Calculations on Ge-doped Σ9 (221)[1-10] symmetric tilt grain boundary of fcc Rh (ground-state solute position, one solute per 0.87 nm² of boundary) with r2SCAN meta-GGA yield a minimum Ge-Rh distance from the solute of 2.45 angstrom, a Bader charge of the Ge solute of 0.44 e and a Voronoi volume of the Ge solute of 13.6 Å3.